formula & symmetry & experimental value & method & remark & result \\
\hline
Hf$_2$Si$_3$C$_5$ & I-4m2, #119 & - & HSE06 & - & formation energy from the elements -0.14 eV/atom \\
AlCuNiNb & P-6m2, #187 & - & PBEsol & - & min. optical phonon freq. at Γ (imag. as negative) 124.9 cm⁻¹; phonon-limited basal-plane resistivity at room temperature 52.73 μΩ-cm; ρ$_{ph}$(300 K) along c 60.59 μΩ-cm; λ 0.301; electron mean free path (EMFP) at room temperature 4.799 nm \\
Au2In2B & Immm & - & r2SCAN+SOC & doubtful: it includes the strain energy of another functional's geometry & formation energy from the elements 0.29 eV/atom \\
wurtzite cadmium oxide & P6$_3$mc, #186 & CdO (rock-salt, Fm-3m): band gap 0.8 eV (298 K, indirect) & r2SCAN & - & calculated E$_{gap}$ 0.16 eV \\